## atomic I adsorbed on Ni/Si-terminated NiSi(111) precovered with 8.6 CO per nm², 1.16 nm² cell
rev-vdW-DF2 results
remark: this method missed its lab check on clean surfaces; the surface itself rearranges; the layer rearranges into a higher form than its reference, and a lower one may exist
E$_{ad}$ (negative = bound): -2.28 eV
ΔΔE_ads vs. clean surface (positive = weaker binding): 0.51 eV

## CO on clean Nb(110), coverage 0.81 × 10¹⁴ cm⁻², molecular state
r2SCAN+rVV10 results
remark: this method missed its lab check
energy of adsorption, negative when adsorption is favorable: -3.05 eV

## Sn(NMe2)4 adsorbed on bare GaN(10-10), coverage 1.01 per nm², intact
r2SCAN+rVV10 results
remark: not checked against measurements
energy of adsorption, negative when adsorption is favorable: -4.74 eV

## O$_{3}$/Ir(211) precovered with hfac at a density of 1.6 nm⁻², 1.82 nm² cell, hfac: hexafluoroacetylacetonate
optB88-vdW//rev-vdW-DF2 results
remark: the same calculation in rev-vdW-DF2 missed its lab check on clean surfaces; an adsorbed state may be short-lived; only a state on top of the layer, and a chemisorbed one may have been missed; it may split as it lands
E$_{ad}$ (negative = bound): -0.30 eV

## TiI4 adsorbed on H-terminated Si(111), with one H on each top Si atom, coverage 0.87 per nm², intact
RPBE-D3//r2SCAN+rVV10 results
remark: not checked against measurements
energy of adsorption, negative when adsorption is favorable: -0.50 eV

## adsorbed Al(CH$_{3}$)$_{3}$ on the mixed Al/Ni-terminated (110) surface of NiAl with an ethylcyclopentadienyl (EtCp) precoverage of 3.0 per nm², 1.64 nm² surface supercell
RPBE//rev-vdW-DF2 results
remark: the same calculation in rev-vdW-DF2 missed its lab check on clean surfaces; it may split as it lands
E$_{ad}$ (negative = bound): 0.25 eV

## atomic I coadsorbed with a pre-existing CO adlayer (3.0 nm⁻²) on Si-terminated Mo$_{3}$Si(110), 1.35 nm² surface supercell
r2SCAN+rVV10//rev-vdW-DF2 results
remark: the same calculation in rev-vdW-DF2 missed its lab check on clean surfaces
E$_{ad}$ (negative = bound): -2.63 eV
ΔΔE_ads vs. clean surface (positive = weaker binding): -0.08 eV

## ZnEt2 adsorbed on Ge(111), with one Cl on each top Ge atom, coverage 0.80 × 10¹⁴ cm⁻², molecular state
HSE06-D3//r2SCAN+rVV10 results
remark: not checked against measurements; at best metastable, as a reacted form is lower in r2SCAN+rVV10
energy of adsorption, negative when adsorption is favorable: -0.42 eV

## HI on Ru(0001) + 3.1 Me-amd/nm² precoverage, 1.59 nm² cell, Me-amd: N,N'-dimethylacetamidinate
RPBE//rev-vdW-DF2 results
remark: the same calculation in rev-vdW-DF2 missed its lab check on clean surfaces
E$_{ad}$ (negative = bound): 0.18 eV

## C6H6 adsorbed on Si-terminated tetragonal WSi2(112) precovered with 14.5 Si per nm², 1.24 nm² cell
RPBE//rev-vdW-DF2 results
remark: the same calculation in rev-vdW-DF2 missed its lab check on clean surfaces; the layer rearranges into a lower form than its reference; an adsorbed state may be short-lived; the search may have missed a lower arrangement of the layer
E$_{ad}$ (negative = bound): 0.14 eV
ΔΔE_ads vs. clean surface (positive = weaker binding): 0.02 eV

## ZnEt2 adsorbed on β-Si3N4(0001) with 6.0 Si-H and 6.0 NH per nm², coverage 0.67 × 10¹⁴ cm⁻², molecular state
HSE06-D3//r2SCAN+rVV10 results
remark: not checked against measurements
energy of adsorption, negative when adsorption is favorable: -0.73 eV

## SiMe3(NMe2) adsorbed on chlorinated α-Al2O3(0001), with 5.1 terminal Cl and 5.1 bridging OH per nm², coverage 0.73 × 10¹⁴ cm⁻², molecular state
r2SCAN+rVV10 results
remark: not checked against measurements
energy of adsorption, negative when adsorption is favorable: -0.33 eV

## CHCNH$_{2}$ on Al/Cu-terminated θ-CuAl$_{2}$(101)
optB88-vdW//rev-vdW-DF2 results
remark: the same calculation in rev-vdW-DF2 missed its lab check
E$_{ad}$ (negative = bound): -2.55 eV
energy of formation from CH$_{4}$(g), NH$_{3}$(g) and H$_{2}$(g): 2.49 eV

## SiH$_{3}$Cl on Si-precovered (11.8 nm⁻²), Si-terminated TaSi$_{2}$(10$\bar{1}$2), 1.53 nm² surface supercell
rev-vdW-DF2 results
remark: this method missed its lab check on clean surfaces
E$_{ad}$ (negative = bound): -0.43 eV

## W(NtBu)2(NMe2)2 adsorbed on bare Al(111), coverage 0.69 × 10¹⁴ cm⁻², molecular state
r2SCAN+rVV10 results
remark: this method missed its lab check
energy of adsorption, negative when adsorption is favorable: -1.47 eV

## cyclo[CH(CH2CH3)CH2CH2CH2CH2] adsorbed on Al-terminated Ni2Al3(10-11)
rev-vdW-DF2 results
remark: this method missed its lab check
E$_{ad}$ (negative = bound): -0.58 eV
E$_{form}$ using CH$_{4}$ gas and H$_{2}$ gas as references: 4.05 eV

## MoO$_{2}$Cl$_{2}$ on clean Au(111), coverage 0.86 × 10¹⁴ cm⁻², molecular state
r2SCAN+rVV10 results
remark: this method missed its lab check; the real surface's reconstruction is left out
energy of adsorption, negative when adsorption is favorable: -0.66 eV

## SiCl$_{4}$ adsorbed on the F-precovered Si-terminated C54-TiSi$_{2}$(111) surface (13.2 F/nm²), 1.36 nm² surface supercell
r2SCAN+rVV10//rev-vdW-DF2 results
remark: the same calculation in rev-vdW-DF2 missed its lab check on clean surfaces; the surface itself rearranges; the layer rearranges into a lower form than its reference; the layer has a lower arrangement that the search missed; the search may have missed a lower arrangement of the layer; may include a further rebuilding of the surface; the layer is metastable
E$_{ad}$ (negative = bound): -0.37 eV
ΔΔE_ads vs. clean surface (positive = weaker binding): 0.02 eV

## SF$_{6}$ adsorbed on aminated monoclinic HfO$_{2}$ (001) with surface densities of 3.8 bridging NH$_{2}$ and 3.8 bridging OH per nm², coverage 0.95 × 10¹⁴ cm⁻², molecular state
HSE06-D3//r2SCAN+rVV10 results
remark: not checked against measurements; the surface is metastable, as it has a lower form
energy of adsorption, negative when adsorption is favorable: -0.33 eV

## MoF$_{5}$ adsorbed on Mo(110) already carrying 10.7 CO adsorbates per square nanometre, 1.12 nm² surface supercell
RPBE//rev-vdW-DF2 results
remark: the same calculation in rev-vdW-DF2 missed its lab check on clean surfaces
E$_{ad}$ (negative = bound): 0.81 eV

## cyclo[CH(SiI3)CHCHCHCH] adsorbed on Si-terminated ZrSi2(021) (axes c < a < b)
RPBE//rev-vdW-DF2 results
remark: the same calculation in rev-vdW-DF2 missed its lab check
E$_{ad}$ (negative = bound): 0.05 eV
formation energy relative to HI(g), SiH$_{4}$(g), CH$_{4}$(g) and H$_{2}$(g): 4.92 eV

## CO on the (0001) surface of low quartz, α-SiO$_{2}$, with 9.7 F per nm², coverage 0.70 × 10¹⁴ cm⁻², molecular state
rev-vdW-DF2//r2SCAN+rVV10 results
remark: not checked against measurements
energy of adsorption, negative when adsorption is favorable: -0.11 eV

## SiH2(NEt2)2 adsorbed on fluorinated rutile SnO2(110), with 4.7 terminal F and 4.7 bridging F per nm², coverage 0.58 × 10¹⁴ cm⁻², molecular state
r2SCAN+rVV10 results
remark: not checked against measurements; the gap nearly closes, so it's sensitive to the cell and method; depends on the slab's thickness; at best metastable, as a reacted form is lower in r2SCAN+rVV10
energy of adsorption, negative when adsorption is favorable: -1.70 eV

## N$_{2}$O/hexagonal La$_{2}$O$_{3}$(0001) (clean), coverage 0.83 × 10¹⁴ cm⁻², molecular state
rev-vdW-DF2//r2SCAN+rVV10 results
energy of adsorption, negative when adsorption is favorable: -0.25 eV

## N$_{2}$ on the clean Ti-terminated TiN(111) surface, coverage 1.08 × 10¹⁴ cm⁻², molecular state
r2SCAN+rVV10 results
remark: this method missed its lab check; the slab's magnetism is unchecked; the slab's magnetism is probably much exaggerated
energy of adsorption, negative when adsorption is favorable: -3.31 eV

## SiH$_{3}$(NiPr$_{2}$) adsorbate on a substrate-free WS$_{2}$ monolayer, coverage 0.72 × 10¹⁴ cm⁻², molecular state
ωB97M-V//r2SCAN+rVV10 results
remark: not checked against measurements
energy of adsorption, negative when adsorption is favorable: -0.66 eV

## HI on the (111) surface of platinum
r2SCAN+rVV10//rev-vdW-DF2 results
remark: the same calculation in rev-vdW-DF2 missed its lab check; some starts fell apart, so it may be short-lived
E$_{ad}$ (negative = bound): -0.88 eV

## SiH3N(CH3)2 adsorbed on Si-terminated tetragonal MoSi2(112) precovered with 2.4 (CH3)3CN per nm², 1.65 nm² cell
rev-vdW-DF2 results
remark: this method missed its lab check on clean surfaces
E$_{ad}$ (negative = bound): -0.38 eV

## OH adsorbed on the clean IrO$_{2}$(110) surface, coverage 0.83 × 10¹⁴ cm⁻², molecular state
RPBE results
remark: the same calculation in r2SCAN+rVV10 missed its lab check; the thin slab distorts
energy of adsorption, negative when adsorption is favorable: -2.99 eV

## CH$_{3}$Cl on the (100) surface of rhodium
rev-vdW-DF2 results
remark: this method missed its lab check
E$_{ad}$ (negative = bound): -0.65 eV
energy of formation from CH$_{4}$(g), HCl(g) and H$_{2}$(g): 0.20 eV

## SiH2Cl2 adsorbed on Si-terminated MnP-type RhSi(011) (axes b < a < c) precovered with 4.4 PF3 per nm², 1.58 nm² cell
rev-vdW-DF2 results
remark: this method missed its lab check on clean surfaces
E$_{ad}$ (negative = bound): -0.31 eV

## AlBr2Cl adsorbed on Al-terminated D023-ZrAl3(110)
optB88-vdW//rev-vdW-DF2 results
remark: the same calculation in rev-vdW-DF2 missed its lab check
E$_{ad}$ (negative = bound): -2.30 eV
ΔE$_{f}$ [Al(s), HBr(g), HCl(g), H$_{2}$(g) reference]: -5.56 eV